Calculated properties

DFT (r2SCAN) run on amorphous form of InGaZnO4, Ga atom (neighbours O at 1.88, 1.92, 2.00 and 2.14 Å; H at 1.60 Å; nearest metal Ga at 3.06 Å; 1.6 Å from the defect) at interstitial H (charge -1; as H on metal; nearest metals Ga at 1.6 Å, Ga at 2.6 Å, In at 2.7 Å, Zn at 2.9 Å and Ga at 3.0 Å) (remark: such values missed their lab check; a learned potential made the glass; usually not the lowest form at this charge) finished: NQCC C_Q for Ga-71 = -28.2 MHz, asymmetry parameter η of the electric field gradient tensor = 0.24
ωB97M-V/SMD//B3LYP-D4 run on the aqueous oxidation of the Ge-Si bond of Ge(SiH3)(OH)2-SiH3 (a cluster model of SiGe) by H2O2, 4 further explicit waters, etchant at 1 mol/L, multistep oxidation (remark: this method missed its lab check) finished: electronic energy of the entrance-channel complex relative to the separated-reactant asymptote = -45.0 kJ/mol, electronic energy of TS1 (Si–O bond formation and 2 H transfers) relative to the separated reactants = 12.6 kJ/mol, electronic energy of the intermediate relative to the separated reactants (with the bond whole) = 6.8 kJ/mol, electronic energy of the second transition state relative to the separated reactants (Ge-O forms, Ge-Si breaks, O-O breaks and 3 H transfers) = 36.7 kJ/mol, relative electronic energy of the product complex (separated reactants set to zero) = -505.7 kJ/mol
hybrid DFT (HSE06) run on Si dangling bond with two C back-bonds and one N back-bond near the nitridated SiO2/4H-SiC(11-20) interface, 0.6 Å into the 4H-SiC from interface 2, total charge 0, reaction: Si-H → H in one of that atom's back bonds (remark: one path at one site in one model; this method missed its lab check) finished: activation energy of the forward reaction = 3.17 eV, Ea,rev = 0.47 eV, ΔE_rxn = 2.70 eV
DFT (PBEsol) run on Pca2_1 Hf0.5Zr0.5O2:Sn with 6.25% Sn on the cation sublattice and 1.56% uncompensated O vacancies on the O sublattice, σ = 0, Hf15Zr15Sn2O63 SQS (one configuration), lowest path found for P reversal of 32 f.u., no constraint on the path (remark: not checked against measurements; may be too low; the saddle is unconfirmed; a path that begins at a vacancy wasn't tried) finished: switching barrier Eb = 75.8 meV per formula unit
ωB97X-D3(BJ) run on gaseous ZrEtCl, name: chloro(ethyl)zirconium (remark: a ground state's spin is unsure) finished: zero-point energy EZP = 1.734 eV
r²SCAN ΔSCF on r²SCAN+rVV10 geometries run on bare AlN(10-10) surface, O atom (bonded to C, and to Al of the surface) of intact adsorbed HCOOH, surface coverage 1.08 nm⁻² (remark: not checked against measurements; at best metastable, as a reacted form is lower) finished: O 1s BE shift (reference: O attached to C in HCOOH vapor) = -3.45 eV, O 1s CLS in the initial-state approximation, relative to O bonded to C in isolated HCOOH molecules = -1.36 eV, electronic relaxation part of the oxygen 1s XPS shift, referenced to O attached to C in HCOOH vapour = -2.09 eV
r²SCAN + Boltzmann transport run on fluorite AuAl2(110) with one adsorbed C atom per cell, 153 Å² surface cell (remark: this method missed its lab check on pure metals; the bare face reconstructs in this cell) finished: fraction of drift momentum lost in surface scattering, 1 - p (0 if specular) = 0.757, excess resistivity × film thickness per surface, thick-film limit, mean over current directions = 13.45 μΩ cm nm, resistivity size-effect coefficient per surface, Δρ × t, thick-film limit, transport along [1-10] = 14.23 μΩ cm nm, resistivity size-effect coefficient per surface, Δρ × t, thick-film limit, transport along [001] = 12.68 μΩ cm nm, diffuse scattering cross-section per defect, σ_diff = 72.5 Å², defect contribution to resistivity times film thickness, relative to the clean surface and normalized to 1 defect/nm² = 12.88 μΩ cm nm
DFT (r2SCAN) run on Rh [Fm-3m], stretched along [210], otherwise unconstrained (remark: this method missed its lab check) finished: tensile σ_ideal (first true-stress peak) = 21.7 GPa, σ_ideal/E = 0.056
r²SCAN with HSE06 band edges run on sinoite (Si2ON2), Mo_i defect (remark: a lower state may be missing; less sure for a partly filled d or f shell; a charge may not be stable; the host's gap may be too narrow) finished: (-1/-2) double acceptor level above the valence band = 5.57 eV, (-1/-2) double acceptor level below the conduction band = 1.05 eV
hybrid DFT (HSE06) run on 3C-SiC, Si_i defect, 3C polytype, charge +1, spin 1/2, about Cs symmetry, nucleus: C with 4 Si at 1.89 to 1.91 Å, 2.68 Å from the atom with the most spin, mean of 2 alike (remark: this charge is never the stable one; the state is in doubt) finished: principal ¹³C hyperfine coupling constant of smallest magnitude = 16.4 MHz, ¹³C hyperfine principal value A2 (intermediate in magnitude) = 16.9 MHz, principal ¹³C hyperfine coupling constant of largest magnitude = 27.5 MHz, core spin-polarisation contribution to the ¹³C Fermi contact term = -2.89 MHz
DD-PBE0 on HSE06 geometries run on monoclinic HfO2 [P21/c], La on Hf's site, charge +1, spin 1, about C1 symmetry, nucleus: Hf with 7 O at 2.04 to 2.18 Å, 2.04 Å from the atom with the most spin (remark: a lower, rearranged state exists; the isotropic part lacks core polarization) finished: A_iso(¹⁷⁷Hf) = -12.5 MHz, axial part (A∥ − A_iso)/2 of the ¹⁷⁷Hf hyperfine tensor = 0.36 MHz
DFT (r2SCAN) run on beta-Si3N4 [P63/m], Si_N-Hf_Si complex, charge +4, Cs symmetry, atom: the defect's Si, with 4 N and 1 Si as neighbours (remark: further local modes may be missing) finished: maximum eigenvalue of the atom's 3×3 on-site Hessian block (all other atoms frozen) = 51.8 eV/Å², second-largest eigenvalue of the single-atom Hessian (all other atoms frozen) = 31.1 eV/Å², on-site force constant along the softest direction (all other atoms fixed) = 22.5 eV/Å²
B2GP-PLYP-D3(BJ)//ωB97X-D3(BJ) run on the gas-phase dissociative ionization e⁻ + TaF4(OH) → TaF3(OH)⁺ + F + 2 e⁻ (remark: not checked against measurements) finished: Eth (thermochemical, 0 K) = 12.98 eV
rev-vdW-DF2 run on RuSi(110) (CsCl prototype, Ru/Si termination) with Ge on one Si site 4.2 Å deep (remark: this method missed its lab check on pure metals) finished: substitution energy E_sub (Ge on the Si site, elemental solid reference states) = 0.91 eV
r²SCAN on HSE06 geometries run on α-quartz SiO2 [P3221], interstitial Ir, charge +1, spin 1, about C2 symmetry, nucleus: Si with 4 O at 1.59 to 1.67 Å, 2.87 Å from the atom with the most spin, mean of 2 alike (remark: the isotropic part lacks core polarization) finished: A_iso(²⁹Si) = 1.65 MHz, ²⁹Si anisotropic hyperfine parameter b (with A∥ = a + 2b) = -0.47 MHz
HSE06-D3(BJ)//r²SCAN+rVV10 run on Si(110), with one H on each top Si atom, etch step (*Si)(*SiH)2SiCl + HCl(g) → (*SiH)2SiCl2 + *SiH (HCl breaking the Si-Si back bond), 1.25 nm² cell (remark: not checked against measurements) finished: adsorption energy ΔE_ads of the unreacted species (more negative = more strongly bound) = -0.20 eV, energy change on forming the product from the separated reactants = -0.36 eV